DFT results

Task: estimate the DFT-LDA result for wurtzite Ga0.75Sc0.25N with Lu on 12.5% of the cation sites (stress-free, one quasi-random Ga30Sc12Lu6N48 cell) (remark: not checked against measurements).
Answer: cell length a 3.317 Å and c-axis lattice parameter 5.122 Å

Q: What does r2SCAN meta-GGA give for interstitial O in amorphous InGaZnO4 (cooled at 3 K/ps) (at a site where it rests at charge 0 as a peroxide ion, with O bonded to Ga at 1.92 Å, In at 2.22 Å, and O bonded to Ga at 1.94 Å, In at 2.14 Å, Fermi level at the conduction band minimum, against ½O2) (remark: a learned potential made the glass; not checked against measurements, and a related check on crystals missed; one site in one model)?
A: The ΔE$_f$ (charge 0) is 0.71 eV and the ΔE$_f$ (charge -2) is -0.26 eV.

Task: estimate the r²SCAN+rVV10 with HSE06 band edges result for $\mathrm{Fe_{Cd}}$ in wurtzite CdSe (remark: spin-orbit coupling matters here, and is left out; less sure for a partly filled d or f shell; this method missed its lab check).
Answer: (+1/0) level relative to the valence band maximum 0.83 eV and (+1/0) level's depth below the conduction band minimum 0.76 eV
Experimentally, CdSe (P63mc) has a defect level above the valence band of 0.64 eV (for Fe, single donor (0/+)).

Q: What does RPBE//rev-vdW-DF2 give for surface decomposition of CH$_3$CH$_2$CH$_2$CH* to CH$_3$CH$_2$CH$_2$C* + H* on the Si termination of CoSi$_2$(111) (remark: not checked against measurements)?
A: The reaction energy with each species adsorbed separately is 0.65 eV.